Relaxed structures from a DFT study of interstitial O near the interface of SiO2 on 4H-SiC(11-20)

They can include metastable forms and reference structures, such as a clean host or a free molecule. Learned potentials proposed many of the starting structures, and made any amorphous part.

A periodic cell (C80H4O58Si106, charge -2), relaxed in r2SCAN:
248
Lattice="10.6618 0 0 0 10.0772 0 0.455 0.5969 26.1351" pbc="T T T"
C 4.47 7.13 0.543
C 2.811 2.089 0.618
C 8.064 2.075 0.593
Si 2.79 0.165 0.651
Si 4.58 5.242 0.673
Si 7.901 0.146 0.767
Si 1.009 2.644 0.804
Si 6.288 2.698 0.837
C 0.889 4.537 0.781
Si 9.848 5.358 0.767
C 10.036 7.216 0.798
C 1.052 9.528 0.788
C 6.316 4.587 0.863
O 7.299 7.202 0.898
Si 1.133 7.679 0.916
C 6.248 9.613 0.856
Si 8.998 2.71 2.149
Si 5.42 0.161 2.243
Si 3.693 2.701 2.21
C 3.669 4.592 2.225
Si 3.738 7.749 2.194
C 3.628 9.636 2.243
Si 0.088 0.177 2.252
C 0.108 2.059 2.296
C 9.019 4.597 2.283
Si 1.895 5.186 2.28
Si 7.244 5.189 2.346
C 7.381 7.069 2.336
Si 9.098 7.787 2.318
C 8.988 9.659 2.271
C 5.425 2.064 2.351
C 1.988 7.052 2.378
Si 6.354 7.799 3.738
Si 2.779 0.183 3.77
Si 8.095 0.198 3.79
C 2.778 2.082 3.773
C 8.117 2.096 3.761
Si 1.001 2.694 3.811
Si 6.329 2.694 3.829
C 1.013 4.574 3.832
Si 4.573 5.227 3.766
Si 9.909 5.22 3.808
C 4.601 7.127 3.761
C 9.966 7.118 3.849
Si 1.061 7.735 3.842
C 1.01 9.625 3.806
C 6.335 4.572 3.862
C 6.321 9.662 3.854
Si 0.119 0.182 5.33
Si 3.676 2.706 5.309
Si 9.003 2.707 5.305
C 3.684 4.597 5.328
Si 1.913 5.222 5.34
Si 7.236 5.232 5.343
C 7.251 7.126 5.307
Si 3.706 7.748 5.301
Si 9.026 7.749 5.331
C 3.675 9.635 5.332
C 9.005 9.639 5.343
Si 5.452 0.191 5.351
C 0.117 2.076 5.357
C 5.445 2.081 5.378
C 9.013 4.595 5.351
C 1.938 7.116 5.375
Si 6.365 7.75 6.843
Si 2.79 0.187 6.855
Si 8.119 0.189 6.865
C 2.786 2.083 6.865
C 8.118 2.085 6.87
Si 1.01 2.706 6.876
Si 6.341 2.71 6.882
C 1.02 4.595 6.89
C 6.353 4.599 6.895
Si 4.579 5.228 6.854
Si 9.907 5.228 6.867
C 4.591 7.122 6.853
C 9.914 7.123 6.884
Si 1.03 7.746 6.877
C 1.014 9.634 6.884
C 6.346 9.634 6.898
C 5.454 2.084 8.432
C 10.784 2.086 8.434
Si 3.677 2.706 8.39
Si 9.008 2.71 8.4
C 3.69 4.596 8.408
C 9.021 4.598 8.414
Si 1.915 5.228 8.41
Si 7.246 5.231 8.408
C 1.923 7.123 8.419
C 7.254 7.124 8.399
Si 3.699 7.746 8.379
Si 9.027 7.75 8.402
C 3.681 9.634 8.407
C 9.013 9.639 8.415
Si 5.459 10.265 8.411
Si 10.787 10.268 8.409
C 2.785 2.08 9.931
Si 4.585 5.225 9.934
Si 9.918 5.23 9.933
C 4.594 7.119 9.916
C 9.926 7.125 9.944
Si 6.369 7.75 9.923
Si 1.036 7.751 9.941
Si 2.79 10.263 9.934
Si 8.122 10.268 9.939
C 8.117 2.087 9.952
Si 1.012 2.711 9.966
Si 6.342 2.709 9.958
C 1.03 4.598 9.963
C 6.361 4.598 9.958
C 1.013 9.643 9.96
C 6.346 9.639 9.957
Si 3.709 7.735 11.437
C 5.443 2.089 11.51
C 10.773 2.103 11.541
Si 3.667 2.702 11.453
Si 9.003 2.714 11.478
C 3.698 4.585 11.48
C 9.037 4.602 11.476
Si 1.932 5.231 11.489
Si 7.26 5.23 11.477
C 1.934 7.126 11.475
C 7.285 7.127 11.459
Si 9.055 7.758 11.472
C 3.679 9.626 11.479
C 9.009 9.645 11.482
Si 5.445 10.274 11.478
Si 10.784 10.28 11.495
C 2.735 2.058 12.941
C 4.658 7.058 12.912
C 8.085 2.071 13.016
C 6.383 4.594 13.038
Si 4.602 5.182 13.016
Si 9.954 5.255 12.982
C 9.96 7.138 13.021
Si 1.079 7.767 13.019
Si 6.391 7.763 12.963
C 1.001 9.644 13.037
C 6.31 9.653 13.012
Si 2.768 10.256 13.006
Si 8.088 10.251 13.008
Si 1.017 2.748 13.088
Si 6.332 2.712 13.056
C 1.085 4.644 13.068
Si 3.867 7.704 14.405
Si 3.57 2.619 14.459
Si 8.972 2.758 14.457
C 9.042 4.638 14.492
Si 7.292 5.326 14.508
C 2.085 7.227 14.531
C 7.268 7.186 14.512
Si 9.027 7.726 14.542
C 3.727 9.545 14.491
C 8.991 9.582 14.494
Si 10.702 10.237 14.541
C 5.357 2.063 14.584
C 10.714 2.058 14.623
C 3.731 4.523 14.606
Si 1.997 5.349 14.611
Si 5.452 10.246 14.594
H 8.499 9.954 15.4
H 2.873 2.114 15.659
O 4.767 7.289 15.745
O 0.964 5.072 15.839
O 3.061 9.503 15.815
O 5.475 2.716 15.898
O 6.445 5.03 15.874
Si 10.02 5.338 15.928
O 9.71 6.949 15.868
O 0.566 9.472 15.89
O 6.201 9.495 15.854
O 0.307 2.448 16.042
O 8.421 2.38 15.972
Si 4.997 4.309 16.002
Si 6.304 7.848 15.981
Si 1.797 8.418 15.956
Si 9.639 2.839 16.972
O 9.59 4.463 17.234
O 1.718 7.559 17.304
O 4.374 4.638 17.438
O 6.972 7.519 17.42
O 9.562 2.112 18.37
Si 1.822 7.773 18.9
Si 7.199 8.125 18.924
Si 4.584 4.235 18.984
O 8.684 8.789 19.019
O 3.406 8.019 19.135
O 5.925 9.116 19.14
O 3.962 2.784 19.221
O 0.734 8.929 19.244
O 6.157 4.207 19.325
O 3.713 10.414 19.608
O 1.471 6.45 19.766
Si 4.46 9.027 19.833
O 3.811 5.282 19.907
Si 9.297 2.085 19.966
Si 9.964 9.17 19.978
O 7.117 7.025 20.083
Si 3.288 1.732 20.223
O 1.693 1.964 20.232
O 7.756 2.391 20.309
O 9.767 0.627 20.401
Si 6.866 3.682 20.695
O 10.17 3.184 20.754
Si 2.5 5.67 20.764
Si 1 2.95 21.32
O 7.73 4.878 21.32
O 1.757 4.376 21.352
O 10.051 8.353 21.356
O 4.616 8.632 21.379
Si 7.18 6.375 21.575
O 3.699 1.824 21.77
O 5.726 3.349 21.765
O 3.03 6.598 21.965
O 5.683 6.399 22.195
Si 4.401 7.372 22.381
O 8.224 7.087 22.546
O 5.943 0.941 22.735
Si 4.993 2.219 22.651
Si 9.145 8.394 22.707
O 8.271 9.749 22.683
O 1.022 2.282 22.794
Si 7.19 10.506 23.651
O 4.194 7.919 23.855
O 10.105 8.306 24.005
O 7.896 1.829 24.112
O 4.508 2.811 24.058
O 9.947 3.575 24.077
Si 0.82 3.074 24.204
O 2.2 3.969 24.345
O 7.548 4.394 24.488
O 6.544 9.394 24.586
Si 8.551 3.133 24.836
O 6.978 7.088 24.955
Si 3.63 3.635 25.142
Si 3.818 8.365 25.348
O 4.314 5.067 25.513
Si 7.656 5.735 25.461
Si 10.227 8.975 25.483
O 3.789 10.015 25.461
O 0.871 9.991 25.588
O 9.012 10.021 25.604
O 0.758 2.435 25.686
O 9.3 5.704 25.653
O 2.332 7.764 25.672
H 5.952 2.861 25.823
H 1.88 5.519 26.046
Si 6.58 8.555 26.059

A periodic cell (C80H4O58Si106, charge -1, net moment 1 μB), relaxed in r2SCAN:
248
Lattice="10.6618 0 0 0 10.0772 0 0.455 0.5969 26.1351" pbc="T T T"
C 4.478 7.131 0.543
Si 2.773 0.175 0.649
C 2.807 2.095 0.612
C 8.071 2.084 0.582
Si 4.57 5.24 0.674
Si 7.989 0.175 0.759
Si 1.004 2.65 0.793
Si 6.299 2.72 0.833
C 0.891 4.543 0.775
C 6.318 4.603 0.849
Si 9.853 5.361 0.762
C 10.04 7.22 0.793
C 1.047 9.529 0.784
O 7.309 7.237 0.917
Si 1.138 7.681 0.914
C 6.311 9.573 0.925
Si 3.681 2.71 2.206
Si 9.006 2.718 2.155
C 3.668 4.596 2.224
Si 3.736 7.745 2.198
C 3.629 9.643 2.235
Si 0.096 0.182 2.253
Si 5.394 0.194 2.294
C 0.109 2.062 2.29
C 5.425 2.077 2.339
C 9.021 4.601 2.277
Si 1.892 5.188 2.28
Si 7.247 5.187 2.348
Si 9.108 7.778 2.323
C 8.987 9.658 2.27
C 1.991 7.056 2.375
C 7.387 7.068 2.352
Si 2.773 0.188 3.774
Si 8.103 0.204 3.795
C 2.778 2.084 3.767
C 8.117 2.097 3.756
Si 1.001 2.697 3.812
Si 6.332 2.698 3.833
C 1.014 4.576 3.828
Si 4.57 5.225 3.771
Si 9.911 5.22 3.81
C 4.601 7.126 3.761
C 9.97 7.119 3.847
Si 1.064 7.734 3.846
Si 6.356 7.779 3.761
C 1.008 9.625 3.8
C 6.327 9.652 3.832
C 6.334 4.573 3.856
Si 0.12 0.183 5.333
Si 3.675 2.706 5.311
Si 9.005 2.708 5.31
C 3.684 4.596 5.326
C 9.014 4.595 5.347
Si 1.912 5.221 5.344
Si 7.236 5.227 5.348
C 7.253 7.122 5.31
Si 3.704 7.745 5.308
Si 9.029 7.747 5.336
C 3.673 9.634 5.324
C 9.005 9.638 5.336
Si 5.448 0.189 5.35
C 0.117 2.076 5.352
C 5.447 2.077 5.37
C 1.938 7.116 5.373
Si 2.789 0.186 6.858
Si 8.12 0.189 6.867
C 2.786 2.082 6.859
C 8.119 2.084 6.866
Si 1.01 2.705 6.879
Si 6.342 2.708 6.884
C 1.02 4.593 6.887
C 6.352 4.597 6.891
Si 4.578 5.226 6.859
Si 9.907 5.227 6.872
C 4.591 7.121 6.851
C 9.914 7.122 6.881
Si 1.03 7.745 6.882
Si 6.364 7.745 6.851
C 1.013 9.633 6.879
C 6.346 9.632 6.883
C 5.454 2.082 8.427
C 10.784 2.084 8.43
Si 3.677 2.705 8.393
Si 9.009 2.708 8.403
C 3.689 4.594 8.405
C 9.021 4.596 8.411
Si 1.914 5.226 8.414
Si 7.246 5.228 8.411
C 1.922 7.122 8.416
C 7.253 7.122 8.397
Si 3.698 7.744 8.383
Si 9.026 7.748 8.406
C 3.681 9.633 8.401
C 9.012 9.637 8.41
Si 5.458 10.264 8.409
Si 10.787 10.267 8.412
C 2.785 2.078 9.927
C 8.117 2.085 9.948
Si 4.584 5.223 9.937
Si 9.917 5.228 9.936
C 4.593 7.117 9.914
C 9.925 7.123 9.942
Si 1.034 7.749 9.944
Si 6.368 7.747 9.926
C 6.345 9.636 9.949
Si 2.789 10.262 9.935
Si 8.122 10.267 9.941
Si 1.011 2.709 9.969
Si 6.341 2.707 9.96
C 1.029 4.596 9.96
C 6.36 4.596 9.955
C 1.012 9.641 9.956
Si 3.707 7.733 11.44
C 5.442 2.087 11.506
C 10.772 2.101 11.538
Si 3.666 2.7 11.454
Si 9.002 2.712 11.48
C 3.697 4.582 11.477
C 9.036 4.6 11.474
Si 1.931 5.229 11.491
Si 7.259 5.228 11.479
C 1.932 7.124 11.474
C 7.284 7.124 11.457
Si 9.053 7.755 11.475
C 3.678 9.623 11.475
C 9.008 9.642 11.479
Si 5.443 10.271 11.477
Si 10.782 10.278 11.496
C 2.734 2.056 12.938
C 4.656 7.056 12.911
C 8.084 2.068 13.013
C 6.381 4.592 13.037
Si 4.6 5.18 13.017
Si 9.953 5.253 12.985
C 9.957 7.135 13.02
Si 1.077 7.764 13.021
Si 6.389 7.76 12.964
C 1 9.641 13.034
C 6.309 9.65 13.009
Si 8.086 10.248 13.008
Si 2.766 10.253 13.006
Si 1.017 2.745 13.088
Si 6.331 2.709 13.056
C 1.083 4.641 13.067
Si 3.865 7.7 14.406
Si 3.568 2.616 14.459
Si 8.971 2.755 14.457
C 9.04 4.634 14.493
Si 7.291 5.323 14.51
C 2.082 7.224 14.531
C 7.267 7.183 14.511
Si 9.025 7.723 14.544
C 3.725 9.542 14.49
C 8.989 9.579 14.492
Si 10.7 10.235 14.54
C 5.356 2.061 14.583
C 10.714 2.055 14.621
C 3.728 4.52 14.604
Si 1.995 5.346 14.612
Si 5.45 10.244 14.594
H 8.497 9.953 15.397
H 2.869 2.11 15.656
O 4.765 7.285 15.745
O 0.962 5.069 15.84
O 3.059 9.5 15.814
O 5.471 2.715 15.897
O 6.442 5.028 15.874
Si 10.018 5.334 15.931
O 9.707 6.945 15.869
O 0.563 9.47 15.889
O 6.2 9.492 15.852
O 0.308 2.445 16.038
O 8.421 2.374 15.971
Si 4.993 4.309 16.001
Si 6.301 7.844 15.98
Si 1.794 8.416 15.957
Si 9.64 2.833 16.969
O 9.589 4.455 17.235
O 1.713 7.561 17.308
O 4.365 4.64 17.435
O 6.966 7.516 17.422
O 9.569 2.099 18.366
Si 1.819 7.778 18.902
Si 7.199 8.13 18.919
Si 4.575 4.236 18.979
O 8.682 8.797 19.01
O 3.405 8.014 19.138
O 5.924 9.119 19.141
O 3.971 2.777 19.218
O 6.147 4.219 19.326
O 0.735 8.938 19.25
O 3.702 10.409 19.624
O 1.465 6.463 19.782
Si 4.459 9.025 19.829
O 3.796 5.271 19.913
Si 9.291 2.082 19.957
Si 9.96 9.176 19.97
O 7.126 7.039 20.091
Si 3.282 1.735 20.218
O 1.689 1.979 20.225
O 7.747 2.386 20.295
O 9.754 0.626 20.416
Si 6.863 3.679 20.681
O 10.156 3.184 20.753
Si 2.491 5.674 20.771
Si 0.989 2.959 21.31
O 7.732 4.869 21.312
O 10.033 8.353 21.35
O 1.737 4.388 21.368
O 4.623 8.627 21.377
Si 7.186 6.367 21.567
O 3.688 1.836 21.771
O 5.738 3.344 21.77
O 3.036 6.59 21.98
O 5.695 6.398 22.207
Si 4.408 7.368 22.375
Si 4.985 2.223 22.642
O 8.235 7.051 22.561
O 5.926 0.934 22.746
Si 9.142 8.37 22.701
O 8.232 9.705 22.717
O 1.014 2.283 22.787
Si 7.177 10.516 23.65
O 4.224 7.931 23.856
O 10.11 8.3 23.999
O 7.897 1.833 24.113
O 4.515 2.809 24.062
O 9.948 3.594 24.071
Si 0.82 3.08 24.189
O 2.199 3.975 24.341
O 7.541 4.406 24.482
O 6.52 9.492 24.689
Si 8.555 3.147 24.812
O 7.011 7.13 24.956
Si 3.626 3.638 25.13
Si 3.826 8.374 25.34
Si 7.664 5.746 25.447
O 4.319 5.065 25.512
Si 10.243 8.97 25.467
O 3.814 10.026 25.48
O 9.299 5.717 25.648
O 0.877 9.995 25.582
O 9.03 10.028 25.595
O 0.752 2.442 25.676
O 2.342 7.776 25.668
H 5.975 2.81 25.832
H 1.881 5.524 26.039
Si 6.588 8.501 26.048

A periodic cell (C80H4O58Si106, charge -1, net moment 1 μB), relaxed in r2SCAN:
248
Lattice="10.6618 0 0 0 10.0772 0 0.455 0.5969 26.1351" pbc="T T T"
Si 6.319 7.691 0.231
C 8.108 2.118 0.506
C 6.355 9.599 0.496
Si 2.818 0.155 0.635
C 2.844 2.076 0.592
Si 8.105 0.204 0.674
Si 4.599 5.204 0.728
Si 9.905 5.366 0.745
C 4.591 7.093 0.664
O 7.846 7.453 0.67
Si 1.031 2.619 0.773
Si 6.349 2.759 0.779
C 0.925 4.511 0.765
C 6.36 4.635 0.831
C 10.188 7.197 0.755
C 1.116 9.501 0.756
Si 1.244 7.654 0.91
Si 5.448 0.156 2.127
Si 9.033 2.714 2.124
Si 8.952 7.716 2.118
Si 0.112 0.134 2.214
Si 3.713 2.672 2.191
C 3.693 4.556 2.242
C 9.043 4.588 2.247
C 3.683 9.617 2.21
C 8.986 9.633 2.2
C 0.126 2.026 2.258
C 5.475 2.043 2.262
Si 1.914 5.158 2.284
Si 3.766 7.716 2.27
Si 7.265 5.176 2.367
C 2.039 7.024 2.396
C 7.39 6.939 2.716
Si 8.127 0.168 3.739
C 2.8 2.054 3.745
C 8.136 2.068 3.718
C 6.342 9.617 3.725
Si 2.798 0.16 3.752
Si 1.013 2.669 3.789
Si 6.349 2.654 3.801
C 1.021 4.549 3.818
Si 4.582 5.188 3.796
Si 9.914 5.225 3.788
C 4.598 7.09 3.825
C 9.948 7.111 3.778
Si 1.04 7.703 3.827
C 1.027 9.598 3.767
C 6.335 4.518 3.852
Si 6.338 7.742 3.89
Si 0.127 0.155 5.303
Si 5.453 0.159 5.291
C 0.127 2.049 5.329
C 5.455 2.041 5.338
Si 3.682 2.675 5.3
Si 9.014 2.686 5.283
C 3.683 4.563 5.334
C 9.016 4.574 5.327
Si 1.908 5.195 5.34
Si 7.236 5.201 5.349
Si 3.683 7.713 5.336
Si 9.033 7.714 5.298
C 3.678 9.604 5.308
C 9.008 9.611 5.299
C 1.92 7.089 5.372
C 7.25 7.099 5.409
Si 2.789 0.16 6.844
Si 8.123 0.161 6.836
C 2.788 2.054 6.847
C 8.123 2.058 6.842
C 6.343 9.61 6.849
Si 1.011 2.679 6.864
Si 6.344 2.677 6.865
C 1.016 4.566 6.881
C 6.348 4.564 6.889
Si 4.575 5.198 6.866
Si 9.903 5.205 6.858
C 4.58 7.094 6.874
C 9.908 7.099 6.869
Si 1.019 7.717 6.878
Si 6.355 7.722 6.899
C 1.012 9.608 6.86
C 5.451 2.057 8.411
C 10.781 2.059 8.416
Si 3.673 2.679 8.384
Si 9.006 2.684 8.386
C 3.682 4.567 8.407
C 9.015 4.573 8.402
Si 1.907 5.201 8.41
Si 7.239 5.202 8.412
C 1.911 7.097 8.419
C 7.245 7.096 8.43
Si 3.686 7.718 8.394
Si 9.019 7.722 8.396
C 3.676 9.607 8.393
C 9.005 9.612 8.39
Si 5.453 10.242 8.387
Si 10.782 10.242 8.394
C 2.779 2.054 9.919
C 8.112 2.061 9.935
Si 6.335 2.683 9.949
Si 4.575 5.199 9.939
Si 9.908 5.205 9.93
C 4.582 7.093 9.925
C 9.915 7.1 9.939
Si 1.023 7.725 9.944
Si 6.358 7.723 9.942
C 1.004 9.617 9.946
C 6.337 9.614 9.936
Si 2.782 10.238 9.927
Si 8.115 10.243 9.924
Si 1.004 2.685 9.957
C 1.021 4.572 9.957
C 6.351 4.571 9.955
Si 3.658 2.677 11.447
Si 3.695 7.71 11.447
C 5.434 2.064 11.499
C 10.763 2.078 11.526
Si 8.993 2.689 11.47
C 3.687 4.559 11.478
C 9.026 4.577 11.47
Si 1.92 5.207 11.489
Si 7.248 5.205 11.48
C 1.92 7.101 11.479
C 7.272 7.102 11.471
Si 9.042 7.733 11.472
C 3.668 9.601 11.473
C 8.997 9.62 11.468
Si 5.434 10.25 11.468
Si 10.773 10.255 11.485
C 2.724 2.034 12.932
C 4.64 7.035 12.923
C 8.073 2.047 13.007
C 6.369 4.57 13.039
Si 4.587 5.158 13.018
Si 9.94 5.231 12.982
C 9.945 7.114 13.021
Si 1.064 7.743 13.027
Si 6.375 7.739 12.973
C 0.989 9.619 13.027
C 6.295 9.63 13.005
Si 2.755 10.231 13.004
Si 8.074 10.227 12.999
Si 1.007 2.724 13.076
Si 6.32 2.688 13.052
C 1.07 4.621 13.066
Si 3.85 7.681 14.419
Si 3.555 2.595 14.454
Si 8.961 2.733 14.452
C 9.026 4.613 14.494
Si 7.275 5.303 14.515
C 7.253 7.163 14.521
Si 9.012 7.704 14.543
C 3.711 9.523 14.497
C 8.978 9.559 14.483
Si 10.687 10.218 14.527
C 5.343 2.042 14.581
C 10.705 2.037 14.603
C 3.712 4.499 14.602
Si 1.981 5.326 14.614
C 2.066 7.207 14.551
Si 5.438 10.225 14.593
H 8.485 9.937 15.387
H 2.859 2.085 15.65
O 0.95 5.054 15.845
O 4.754 7.27 15.759
O 3.048 9.481 15.825
O 5.457 2.697 15.896
O 6.422 5.01 15.88
Si 10.005 5.316 15.929
O 9.694 6.927 15.87
O 0.549 9.469 15.883
O 6.19 9.476 15.852
O 8.427 2.345 15.973
O 0.316 2.431 16.015
Si 4.973 4.29 16
Si 6.292 7.829 15.988
Si 1.772 8.408 15.976
Si 9.656 2.81 16.956
O 9.582 4.431 17.234
O 4.321 4.63 17.425
O 6.958 7.512 17.436
O 1.649 7.606 17.362
O 9.635 2.074 18.357
Si 7.181 8.157 18.921
Si 4.543 4.302 18.984
Si 1.744 7.829 18.957
O 8.629 8.899 18.996
O 5.875 9.101 19.137
O 3.328 8.074 19.193
O 3.973 2.844 19.294
O 6.12 4.327 19.308
O 0.653 8.97 19.343
O 3.72 10.463 19.626
Si 4.425 9.056 19.849
Si 9.293 2.141 19.933
O 3.759 5.361 19.891
O 1.415 6.521 19.861
Si 9.863 9.248 20.018
O 7.191 7.099 20.127
O 7.738 2.459 20.185
Si 3.29 1.769 20.258
O 1.697 2.007 20.256
O 9.69 0.698 20.485
Si 6.851 3.728 20.628
O 10.161 3.248 20.721
Si 2.482 5.732 20.805
Si 0.98 3.008 21.31
O 7.743 4.881 21.29
O 1.757 4.422 21.386
O 9.81 8.455 21.409
O 4.614 8.666 21.401
Si 7.203 6.372 21.575
O 5.73 3.354 21.707
O 3.713 1.807 21.813
O 3.05 6.628 22.03
O 5.695 6.397 22.169
Si 4.439 7.395 22.391
Si 5.013 2.263 22.644
O 8.208 6.996 22.654
O 6.005 1.023 22.84
O 0.991 2.332 22.784
Si 9.036 8.365 22.826
O 8.003 9.573 23.119
Si 7.256 0.744 23.833
O 8.211 2.055 23.839
O 4.404 7.949 23.895
O 4.576 2.892 24.048
O 10.137 8.272 24.001
O 10.093 3.847 24.104
Si 0.887 3.15 24.178
O 2.272 4.007 24.329
O 7.588 4.517 24.424
Si 8.685 3.317 24.75
O 6.981 7.241 25.017
Si 3.675 3.661 25.14
O 6.468 0.599 25.267
Si 7.692 5.813 25.433
Si 3.978 8.354 25.388
O 4.345 5.095 25.541
Si 10.329 8.961 25.455
O 1.016 9.928 25.53
O 3.908 9.993 25.498
O 9.225 10.172 25.496
O 0.796 2.431 25.626
O 9.311 5.768 25.646
O 2.522 7.717 25.712
H 6.004 2.941 25.765
H 1.923 5.504 26.039

A periodic cell (C80H4O58Si106), relaxed in r2SCAN:
248
Lattice="10.6618 0 0 0 10.0772 0 0.455 0.5969 26.1351" pbc="T T T"
Si 6.144 7.792 0.059
Si 2.759 0.187 0.624
C 2.802 2.106 0.596
C 8.089 2.114 0.566
C 4.471 7.13 0.565
Si 8.076 0.202 0.737
Si 4.556 5.231 0.693
Si 0.999 2.66 0.782
Si 6.311 2.751 0.807
C 0.891 4.553 0.769
C 6.32 4.638 0.833
Si 9.859 5.374 0.763
C 10.052 7.232 0.797
C 1.051 9.533 0.77
C 6.361 9.572 0.759
Si 1.151 7.686 0.912
O 7.351 7.139 0.952
Si 0.114 0.189 2.246
Si 5.376 0.218 2.186
Si 3.677 2.714 2.193
Si 9.02 2.73 2.157
C 3.665 4.596 2.224
Si 3.729 7.746 2.214
C 3.635 9.648 2.196
C 0.116 2.066 2.279
C 5.431 2.088 2.297
C 9.031 4.604 2.27
Si 1.89 5.19 2.281
Si 9.139 7.78 2.338
C 9 9.664 2.251
Si 7.26 5.175 2.363
C 7.43 7.044 2.394
C 1.995 7.059 2.372
C 8.122 2.101 3.739
C 6.333 9.655 3.723
Si 2.785 0.193 3.758
Si 8.113 0.213 3.773
C 2.787 2.086 3.75
Si 1.008 2.699 3.807
Si 6.334 2.693 3.817
C 1.02 4.577 3.822
C 6.334 4.563 3.848
Si 4.573 5.222 3.774
Si 9.92 5.222 3.812
C 4.61 7.125 3.752
Si 6.364 7.775 3.752
C 1.021 9.627 3.783
C 9.989 7.122 3.851
Si 1.077 7.737 3.851
Si 0.127 0.185 5.322
Si 5.453 0.189 5.298
C 0.123 2.076 5.338
C 5.453 2.072 5.343
Si 3.681 2.705 5.303
Si 9.011 2.71 5.304
C 3.689 4.594 5.318
C 9.017 4.597 5.337
Si 1.918 5.221 5.345
Si 7.239 5.225 5.344
C 7.257 7.125 5.297
Si 3.712 7.743 5.308
Si 9.035 7.748 5.335
C 3.683 9.632 5.297
C 9.007 9.639 5.311
C 1.948 7.115 5.368
Si 2.796 0.185 6.844
C 2.792 2.08 6.843
C 4.596 7.118 6.842
Si 6.368 7.743 6.843
C 6.351 9.631 6.837
Si 8.126 0.189 6.852
C 8.124 2.083 6.85
Si 1.015 2.704 6.873
Si 6.347 2.704 6.871
C 1.024 4.592 6.878
C 6.356 4.594 6.879
Si 4.582 5.223 6.857
Si 9.911 5.226 6.869
C 9.919 7.122 6.873
Si 1.035 7.743 6.879
C 1.019 9.632 6.861
C 5.459 2.079 8.407
C 10.788 2.082 8.416
Si 3.681 2.702 8.384
Si 9.013 2.706 8.396
C 3.692 4.591 8.396
C 9.023 4.594 8.402
Si 1.917 5.223 8.411
Si 7.248 5.225 8.406
C 1.925 7.119 8.409
C 7.256 7.12 8.384
Si 3.701 7.74 8.379
Si 9.029 7.746 8.401
C 3.685 9.629 8.383
C 9.014 9.635 8.392
Si 5.461 10.261 8.385
Si 10.791 10.265 8.402
C 2.788 2.074 9.914
C 8.12 2.081 9.935
Si 6.345 2.703 9.95
C 6.362 4.591 9.945
Si 4.587 5.219 9.933
Si 9.919 5.225 9.932
C 4.595 7.113 9.905
C 9.926 7.12 9.933
Si 1.036 7.745 9.941
Si 6.369 7.743 9.919
C 1.014 9.637 9.942
C 6.347 9.633 9.926
Si 2.793 10.258 9.925
Si 8.124 10.263 9.929
Si 1.015 2.705 9.961
C 1.032 4.592 9.952
Si 3.67 2.695 11.445
C 7.283 7.119 11.448
Si 3.707 7.728 11.436
C 5.446 2.081 11.493
C 10.775 2.095 11.524
Si 9.005 2.707 11.473
C 3.698 4.577 11.47
C 9.037 4.594 11.466
Si 1.932 5.224 11.487
Si 7.259 5.222 11.474
C 1.933 7.119 11.468
Si 9.054 7.75 11.47
C 3.68 9.618 11.464
C 9.009 9.637 11.465
Si 5.445 10.266 11.465
Si 10.784 10.273 11.486
C 2.737 2.049 12.926
C 4.653 7.05 12.907
C 8.086 2.062 13.004
Si 6.332 2.702 13.049
C 6.381 4.585 13.03
Si 4.6 5.173 13.013
Si 9.952 5.246 12.981
C 9.957 7.129 13.014
Si 1.076 7.758 13.019
Si 6.387 7.753 12.959
C 1 9.634 13.022
C 6.308 9.644 12.997
Si 2.767 10.247 12.999
Si 8.086 10.242 12.999
Si 1.02 2.739 13.076
C 1.083 4.636 13.06
Si 3.862 7.693 14.406
Si 3.569 2.607 14.45
Si 8.974 2.746 14.451
C 9.039 4.626 14.489
Si 7.288 5.314 14.507
C 2.079 7.218 14.535
C 7.265 7.174 14.505
Si 9.024 7.717 14.538
C 3.724 9.535 14.489
C 8.989 9.572 14.48
Si 10.699 10.23 14.527
C 10.719 2.05 14.602
C 5.357 2.052 14.576
C 3.727 4.512 14.599
Si 1.994 5.339 14.61
Si 5.451 10.235 14.59
H 8.497 9.949 15.385
H 2.87 2.096 15.645
O 4.763 7.275 15.743
O 0.962 5.066 15.838
O 3.06 9.489 15.815
O 6.202 9.479 15.846
O 5.472 2.706 15.89
O 6.436 5.021 15.872
Si 10.017 5.327 15.927
O 9.703 6.938 15.865
O 0.562 9.474 15.879
O 0.328 2.442 16.014
O 8.438 2.357 15.969
Si 4.989 4.298 15.997
Si 6.301 7.831 15.974
Si 1.786 8.414 15.961
Si 9.667 2.819 16.954
O 9.597 4.439 17.232
O 1.669 7.586 17.331
O 4.351 4.62 17.433
O 6.965 7.492 17.419
O 9.64 2.071 18.35
Si 1.769 7.782 18.926
Si 7.19 8.101 18.915
Si 4.54 4.256 18.985
O 8.651 8.813 19.014
O 5.904 9.067 19.143
O 3.351 8.033 19.166
O 3.897 2.829 19.289
O 6.109 4.208 19.343
O 0.684 8.923 19.326
O 3.747 10.434 19.599
O 1.437 6.463 19.815
Si 4.44 9.02 19.825
Si 9.308 2.09 19.925
O 3.802 5.336 19.908
Si 9.898 9.19 20.004
O 7.162 7.019 20.106
Si 3.268 1.716 20.244
O 7.754 2.378 20.214
O 1.671 1.919 20.271
O 9.713 0.641 20.457
O 10.158 3.197 20.737
Si 6.849 3.628 20.66
Si 2.49 5.683 20.779
Si 0.982 2.955 21.306
O 7.699 4.813 21.323
O 1.775 4.362 21.354
O 9.88 8.406 21.409
O 4.605 8.633 21.381
Si 7.18 6.316 21.564
O 3.684 1.749 21.805
O 5.781 3.193 21.77
O 3.027 6.588 22.013
O 5.686 6.386 22.202
Si 4.407 7.368 22.37
O 8.228 6.942 22.61
Si 4.958 2.168 22.683
O 0.989 2.304 22.798
Si 9.057 8.304 22.785
O 5.85 0.863 22.992
O 8.019 9.536 23.015
Si 7.17 10.612 23.847
O 4.304 7.951 23.866
O 10.104 8.255 24.02
O 7.955 1.92 24.086
O 4.498 2.858 24.056
O 9.97 3.696 24.075
Si 0.822 3.123 24.182
O 2.191 4.019 24.34
O 7.542 4.485 24.473
Si 8.585 3.248 24.809
O 7.044 7.273 24.957
Si 3.61 3.671 25.125
Si 3.831 8.379 25.333
O 6.476 9.931 25.266
Si 7.669 5.821 25.443
O 4.313 5.092 25.515
Si 10.263 8.963 25.462
O 3.801 10.028 25.461
O 9.296 5.768 25.644
O 0.888 9.994 25.567
O 9.059 10.052 25.555
O 0.745 2.458 25.659
O 2.358 7.771 25.665
H 6.003 2.829 25.796
H 1.881 5.537 26.034
